[harmonic transition-state theory on RPBE//rev-vdW-DF2] SiH(CH3)2(a) → SiHCH3(a) + CH3(a) on the ruthenium (0001) surface: log10 of the forward rate constant in s⁻¹ at 200 °C = 8.0, log10 of the forward rate constant in s⁻¹ at 300 °C = 8.8, log10 of the forward rate constant in s⁻¹ at 400 °C = 9.4
[r2SCAN] hexagonal BaTaSe3 (P63/mmc, #194), r2SCAN lattice parameters and atomic positions (remark: without dispersion, so weakly bound layers or chains may lie too far apart): ⟨vF⟩ = 5.17 ×10⁵ m/s
[optB88-vdW//rev-vdW-DF2] bond scission of adsorbed MoO(CH2CHCHCH2) that gives Mo(CH2CHCHCH2)* and O* on molybdenum (110) (remark: the same calculation in rev-vdW-DF2 missed its lab check; close to its periodic image, so may depend on the cell's size; no saddle was found on the path): barrier along the proposed path, relative to the adsorbed reactant = 0.67 eV
[HSE06 (relaxed in HSE06)] O-site vacancy in the amorphous phase of Ga2O3, averaged over sites (remark: a learned potential made the glass; probably too shallow; leaves out levels buried in the valence band, so may be too shallow): occupied KS defect level relative to the CBM, charge state 0 = -2.49 eV
[PBEsol ΔSCF on HSE06 geometries] amorphous HfO2 on amorphous In3GaZn2O8, O atom (bonded to 3 Hf at 2.12 to 2.34 Å; 3.5 Å from the defect's centre; 2.1 Å into the amorphous HfO2 from the interface) at an O vacancy (charge +2; 4.4 Å into the amorphous HfO2 from the interface) in a stack (remark: atoms' shifts narrowly missed their lab check; one small model of the interface; includes a wider rearrangement of the stack; atoms move off their sites; the defect has rebonded away from its first site; includes this model's interface dipole): EB − ⟨EB⟩ for O 1s (average taken inside the amorphous In3GaZn2O8 without the defect) = 0.14 eV, O 1s initial-state shift with respect to the average binding energy in the interior of the amorphous In3GaZn2O8 without the defect = 0.17 eV, final-state shift ΔEFS(O 1s) vs. the mean line inside a-In3GaZn2O8 without the defect = -0.03 eV
[scalar-relativistic ωB97M-V] an isolated pair of neutral He and Cr atoms, lowest electronic state found, relative to the separate atoms (remark: not checked against measurements): interatomic potential energy U(r) at r = 0.05 Å = 9666.8 eV, interatomic potential energy U(r) at r = 0.07 Å = 6129.8 eV, interatomic potential energy U(r) at r = 0.1 Å = 3634.5 eV, interatomic potential energy U(r) at r = 0.125 Å = 2567.6 eV, interatomic potential energy U(r) at r = 0.15 Å = 1909.5 eV, interatomic potential energy U(r) at r = 0.2 Å = 1154.7 eV
[PBEsol] amorphous Al3Ta (a-Al3Ta), quenched from the melt (remark: a learned potential made the glass): mass density ρ = 6.56 g/cm3, volume change from the I4/mmm crystal with as many atoms (uncertain by 0.5 points or more) = 6.4 %
[scalar-relativistic r2SCAN] neutral Cl atom interacting with a neutral Cd atom in vacuum, lowest electronic state found, interaction energy divided by the bare nuclear Coulomb repulsion (remark: not checked against measurements): screening function at r = 0.25 Å = 0.184, screening function at r = 0.3 Å = 0.147, screening function at r = 0.35 Å = 0.118, screening function at r = 0.4 Å = 0.0943, screening function at r = 0.5 Å = 0.0630, screening function at r = 0.6 Å = 0.0443
[r2SCAN+rVV10] SiO2(101) (α-cristobalite, 4.9 single silanols/nm²), band of the antisymmetric C-H stretch of CH3 bonded to N (the highest in wavenumber of 3 such; one mode per cell) at the reacting site after the step O-H* + Mo(NtBu)2(NMe2)2 → O-Mo(NtBu)2(NMe2)* + HNMe2, 1.6 nm² supercell (remark: the product may have lower forms): mean bond distance of the stretching bonds = 1.091 angstrom, Cartesian harmonic force constant k coupling the two atoms along their bond = 30.5 eV/Å²
[LAK on r2SCAN geometries] underdense amorphous InGaZnO4 of density 5.53 g/cm³, Ga atom (bonded to 4 O; 3.50 Å from the defect) at an O vacancy holding two H (charge 0; as two H on metals; the missing O was bonded to 1 In and 2 Ga; nearest metals Ga at 1.6 Å, In at 2.2 Å, Ga at 2.5 Å, Zn at 2.9 Å and Ga at 3.6 Å) (remark: such values missed their lab check; a learned potential made the glass): ⁷¹Ga NMR quadrupolar coupling parameter C_Q = 12.3 MHz
[HSE06] cubic ordered In0.75Al0.25As (P-43m, #215), silicon interstitial (Si_i), ordered compound, μi set to the pure elements (remark: a lower state may be missing; not checked against measurements): formation energy ΔEf with the Fermi level at the center of the bandgap = 2.69 eV, preferred defect charge q with the electron chemical potential at mid-gap = 2 e, formation energy at the VBM for charge state +2 = 1.66 eV
[HSE06 on r2SCAN+rVV10 geometries] polar o-Hf0.5Zr0.5O2 with 6.25% of the cations replaced by Y and 1.56% of the O sites left vacant as compensation, -1% biaxially strained (111) film, disorder represented by a single Hf15Zr15Y2O63 SQS, concerted polarization flip via Pbcm as the oxygens pass between cations from one side of their plane to the other: computed energy gap (at the transition state) = 4.9 eV
[HSE06] 4H-carborundum, gallium substituting for silicon (Ga_Si), 4H polytype, charge 0, spin 1/2, on the hexagonal site of Si, about C1 symmetry, nucleus: Si with 4 C at 1.87 to 1.91 Å, 1.87 Å from the atom with the most spin (remark: rough, as it's sensitive to the k-mesh; the isotropic part lacks core polarization): isotropic ²⁹Si hyperfine parameter A_iso = 22.5 MHz, anisotropic ²⁹Si hyperfine constant b (A∥ = a + 2b) = -2.46 MHz
[rev-vdW-DF2] single hafnium solute atom on a substitutional site 2.3 Å below the (111) surface of palladium: height h of Hf above the top atoms of the bare surface = -2.15 angstrom, displacement Δr of Hf from its nominal lattice site = 0.11 angstrom, d_min(Hf–Pd) = 2.73 angstrom, net charge on hafnium (Bader partitioning) = 1.73 e, Δr_max (host atoms) = 0.06 angstrom
[LAK on r2SCAN geometries] amorphous Ga-Zn oxide (Ga:Zn = 5:1), O atom (neighbours Ga at 1.81 Å (which has 4 O), Ga at 1.84 Å (4 O), Ga at 2.12 Å (5 O); H at 2.09 Å; 2.09 Å from the defect) at interstitial H (charge 0; as H on metal; nearest metals Ga at 2.0 Å, Ga at 2.1 Å, Ga at 2.3 Å, Ga at 2.5 Å and Ga at 3.0 Å) (remark: a learned potential made the glass; this form is never the stable one in HSE06): site-projected s spin magnetisation (PAW sphere) = 0.007 electrons, p-projected spin density integrated over the atomic PAW sphere = 0.140 electrons
[B2GP-PLYP-D3(BJ)//ωB97X-D3(BJ)] gas-phase ion-pair formation e⁻ + W(CO)4(NCMe) → W(CO)3(NCMe)⁻ + CO⁺ + e⁻, NCMe: acetonitrile (remark: not checked against measurements): 0 K thermochemical threshold energy = 14.37 eV
[PBE0-D3(BJ)//ωB97X-D3(BJ)] gaseous Mg(NCO)2, name: bis(isocyanato)magnesium (remark: not checked against measurements): IE_v = 10.16 eV, adiabatic ionization energy = 10.22 eV, EA (vertical) = 0.62 eV, adiabatic electron affinity Eea = 1.36 eV, vertical detachment energy of the anion = 2.23 eV
[HSE06] substitutional defect Os_Mo in an unsupported 2H-MoTe2 sheet one monolayer thick (remark: a hybrid suits the metal reservoir poorly; a lower bound, as the guest's own compounds aren't counted; not checked against measurements): E^f[D^0] at the Mo-rich limit, with hcp Os as the Os reservoir = 1.66 eV, E^f[D^0] at the Te-rich limit, with hcp Os as the Os reservoir = 0.66 eV
[DD-r2SCAN] monoclinic zirconium(IV) oxide, mercury substituting for zirconium (Hg_Zr), total magnetic moment 1 μB for q = -3 and 0 μB for q = -4 (remark: one charge is never the lowest (negative U); it has rearranged away from the named sites; such values missed their lab check): reorganisation energy λ for q = -3, starting at the q = -4 equilibrium geometry = 1.36 eV, Huang–Rhys factor for lattice relaxation after the charge-state change -4 → -3, evaluated in charge state -3 = 86, ħΩ (charge -3, -3/-4 configuration coordinate) = 13 meV, reorganisation energy λ for q = -4, starting at the q = -3 equilibrium geometry = 1.56 eV, Huang–Rhys factor for lattice relaxation after the charge-state change -3 → -4, evaluated in charge state -4 = 75, ħΩ (charge -4, -3/-4 configuration coordinate) = 18 meV
[ωB97M-V//ωB97X-D3(BJ)] gas-phase dissociation Fe(allyl)⁻ → Fe⁻ + allyl (remark: not checked against measurements; unsure, as CCSD(T) disagrees): 0 K dissociation energy = 1.89 eV
[r2SCAN + Boltzmann transport with a constant mean free path] rhombohedral Ba2Mg17 (R-3m, #166), r2SCAN lattice parameters and atomic positions (remark: not checked against measurements): orbital contribution to the transverse MR ratio (3-axis avg., B·λ = 100 T·nm) = 11 %, orbital contribution to the transverse MR ratio (3-axis avg., B·λ = 1000 T·nm) = 210 %, ordinary (orbital) longitudinal magnetoresistance averaged over three axes at a field–mean-free-path product of 100 T nm = 6.0 %, ordinary (orbital) longitudinal magnetoresistance averaged over three axes at a field–mean-free-path product of 1000 T nm = 65 %
[PBEsol on rescaled r2SCAN geometries] hexagonal Pd2Si (dipalladium silicide) (P-62m, #189), freestanding 0.19 nm (0001) film, 1 atomic layer, both faces Pd/Si-terminated and cut 1.75 Å above the next Pd/Si layer (remark: this method missed its lab check on elements' work functions; may not be converged in k-points): workfunction ϕ = 4.88 eV
[PBE0-D3(BJ)//ωB97X-D3(BJ)] gas-phase abstraction Ru(cymene)(tmm) + OH → Ru(cyclo[C(CH(CH3)2)CHCHC(CH2)CHCH])(tmm) + H2O, cymene: p-cymene, tmm: trimethylenemethane (remark: the same calculation in ωB97M-V missed its lab check on activation energies): ΔH‡(298 K) relative to separated reactants on the doublet surface = -50.2 kJ mol⁻¹
[CCSD(T)//ωB97X-D3(BJ)] gaseous Re(OH)3, name: trihydroxorhenium (remark: not checked against measurements): IE_v = 7.77 eV, EA (vertical) = 0.45 eV, adiabatic electron affinity Eea = 0.70 eV, vertical detachment energy of the anion = 1.66 eV
[transition-state theory on optB88-vdW//r2SCAN+rVV10] amorphous Al2O3 surface with an OH density of 7.2 nm⁻², reaction Mo(CO)6 → Mo(CO)5* + CO at a full inhibitor layer of butylphosphonic acid (bound by BuPO3H2 + OH* → PC4H10O3* + H2O; 5.4 per nm²), surface cell area 1.11 nm², p = 10 Pa (remark: not checked against measurements; a structure isn't fully relaxed; from a constrained structure, not a true saddle; one patch of a glass that a learned potential made; the reference layer relaxed to a lower form; the slab has a lower form; with estimated vibrations): log10 k_fwd (k_fwd in s⁻¹, adsorbed reactant) at 250 °C = -108.5
[LAK on r2SCAN geometries] a-In2O3, In atom (bonded to 6 O; 3.75 Å from the defect) at interstitial H (charge +1; as a hydroxyl; nearest metals In at 2.6 Å, In at 2.6 Å, In at 2.7 Å, In at 3.1 Å and In at 3.3 Å) (remark: such values missed their lab check, which had only other elements; a learned potential made the glass): quadrupole coupling constant C_Q of ¹¹⁵In = -235 MHz
[PBEsol on r2SCAN+rVV10 geometries] rutile-type TiO2–HfO2 superlattice with (001) interfaces, 7 and 1 cation planes in turn, stress-free, space group Pmna, the ideal rutile cell's axes a ≤ b (remark: this method missed its lab check): ion-clamped dielectric constant in the a direction = 6.80, ε∞ along b = 6.80, cc component of the high-frequency dielectric tensor ε∞ = 8.05
[r2SCAN+rVV10] substrate-free HfO2 film with a thickness of 8 cation layers, cut parallel to the (011) plane of the polar Pca21 crystal, polar along c, added NH2⁻/H⁺ ion pairs at 1 per 37 Å² cell, anion on the positive face and cation on the negative (remark: not checked against measurements; sensitive to the arrangement of H; the k-mesh can miss a band edge): ionization energy I at the face with positive polarization charge = 5.83 eV, ionisation energy I of the surface with negative bound charge = 4.87 eV, E_vac − E_CBM at the positive polar face = 2.53 eV, electron affinity E_vac − EC on the side with negative bound polarization charge = 1.57 eV, computed energy gap (counting any surface states) = 3.3 eV
[r2SCAN+rVV10] coherently strained Rh on Mo(110) (remark: this method missed its lab check on wetting): film growth energy per atom for ML 1 with unstrained bulk metal as the reference (negative sign = wetting) = -0.60 eV, ΔEf (ML 2) per atom vs. unstrained bulk metal = 0.44 eV, ΔEf (ML 3) per atom vs. unstrained bulk metal = 0.22 eV, γ(1 ML/substrate) − γ(bare substrate), with μ_metal = E_bulk = -1.37 J/m2, cohesive energy per atom of the first monolayer on the substrate, including film–substrate bonding, vs. free atoms (positive = bound) = 6.38 eV, energy per atom for the first ML to go subsurface, under the outermost substrate layer = 0.68 eV
[CCSD(T)//ωB97X-D3(BJ)] gas-phase dissociative ionization e⁻ + BCl(OEt) → B(OEt) + Cl⁺ + 2 e⁻ (remark: not checked against measurements): 0 K thermochemical threshold energy = 15.95 eV
[RPBE on r2SCAN geometries] Al atom dissolved interstitially in amorphous Ni50Ta50, geometry-optimized from the largest cavities, site average (remark: not checked against measurements; a learned potential made the glass): insertion energy relative to bulk Al = -0.02 eV, E_sol at the TS of the minimum-barrier hop (vs. bulk Al) = 1.04 eV
[r2SCAN+rVV10] H_i near the a-HfO2/1L-WSe2 interface, 0.4 Å into the monolayer WSe2 from interface 1, bonded to 1 O at charge +1, bonded to 1 Hf at charge -1 (remark: one site in one model; its depth differs with its charge; the same calculation in HSE06 missed its lab check): trap energy above the valence band of 1L WSe2, +1/-1 transition = 0.96 eV